Calculated properties

crystal & functional & remark & neutral formation energy referenced to solid As and solid Ga [eV] \\
\hline
arsenic atom replacing gallium in a free-standing GaS monolayer & HSE06 & not checked against measurements & 2.76 \\